Computed values

1. MgRh₆Si₄ (P6̄m2), neutral Si antisite on the Rh site (SiRh) (5-fold site), periodic cell with 33 atoms: HISS density of states within about 0.4 eV of the Fermi level 0.237 states/eV per atom
2. ordered Al₀.₅Ga₀.₅ (R3̄m), neutral Al monovacancy (VAl), biaxial ε_∥ = -1.5% in (0001) ({111} in cubic indices), 32 atoms/cell, Al-rich chemical potentials: HSE06 hybrid DFT (remark: doubtful: it includes the strain energy of another functional's geometry) defect formation energy -0.02 eV
3. Y₂Pt₄NiGa₃ (C222), substitutional Si on the Ga site (SiGa) (8-fold site), site fraction 1/9: r2SCAN meta-GGA lattice constant a 5.728 Å, lattice constant b 5.741 Å, lattice constant c 10.78 Å, mean distance from the doped site to its 8 nearest neighbours 2.671 Å, change in volume per atom -0.417 %
4. Li2BaSrSb2 (P-3m1), (11-20) surface, 4.8 Å film: r2SCAN+D3(BJ)-ATM calculated band gap 1.08 eV
5. Mg₄Au₅Cu (P4/mmm): WC density of states within about 0.4 eV of the Fermi level 0.276 states/eV per atom
6. Ag₂HgGeS₃Se (Cm), substitutional Ga on the Hg site (GaHg), site fraction 1/4: DFT (PBEsol) (remark: doubtful) substitution energy -0.46 eV
7. MgNi₄O₈ (R3̄m), neutral native O interstitial (Oᵢ), periodic cell with 26 atoms: DFT (PBEsol) net spin moment of the cell 3.998 μB, largest spin moment on one atom 1.399 μB
8. LiN₃ (lithium azide) (R3̄m), (112̄0) surface, 9.7 Å slab: TM calculated band gap 3.36 eV